First-principles data

| Crystal | Symmetry | Case | Method | Calculated minimum direct energy gap [eV] |
|---|---|---|---|---|
| tetragonal PbTiO3 | P4mm | +2.4% shear strain between [100] and [001] | GLLB-SC | 3.983 |
| ordered HgS0.75Te0.125Se0.125 | Pm | - | HSE06 | 0.253 |